Computed values

CaEuFe₄Si₄ (calcium europium iron silicide) (Cmmm), ε_biax = -3% in the (010) plane, all other strains zero
functional: PBEsol
remark: doubtful
E(ε) − E(0): 25.69 meV atom⁻¹

Rh-Co compound RhCo₇ (Fm3̄m), ε_biax = +4.5% in the (001) plane, all other strains zero
functional: PET-OMat-S (machine-learned potential)
E(ε) − E(0): 53.21 meV atom⁻¹
average in-plane normal stress (+ tensile, − compressive): 15.30 GPa

BeCd5Te6 (P3m1), +2.4% biaxial strain in the (11-20) plane, other dimensions held
functional: PET-MAD-S 1.6 (machine-learned potential)
E(ε) − E(0): 10.57 meV atom⁻¹
average in-plane normal stress (+ tensile, − compressive): 2.007 GPa

Fe2Pd3Pt2Ni (Amm2), -1.5% uniaxial strain along [010]
functional: SOGGA
remark: doubtful
E(ε) − E(0): 2.839 meV atom⁻¹

LiCd2GaS4 (I-4), +4.5% biaxial strain in the (001) plane
functional: CHGNet 0.3.0 (machine-learned potential)
E(ε) − E(0): 7.749 meV atom⁻¹
average in-plane normal stress (+ tensile, − compressive): 1.168 GPa

Mg-Zn compound Mg₇Zn (P6̄m2), under uniaxial strain of +1% in the [11̄00] direction
functional: PBEsol
E(ε) − E(0): 0.422 meV atom⁻¹
σ (uniaxial, tension positive): 0.682 GPa

Mg₂ZnHgSe₄ (magnesium zinc mercury selenide) (Cm), under uniaxial strain of +2% in the [100] direction
functional: MACE-MPA-0 (machine-learned potential)
E(ε) − E(0): 2.089 meV atom⁻¹
σ (uniaxial, tension positive): 1.236 GPa

Ti-Zn-Ga compound Ti₆ZnGa (Pm3̄), +3% equibiaxial strain in (001)
functional: PET-OMat-S (machine-learned potential)
E(ε) − E(0): 22.02 meV atom⁻¹
average in-plane normal stress (+ tensile, − compressive): 6.576 GPa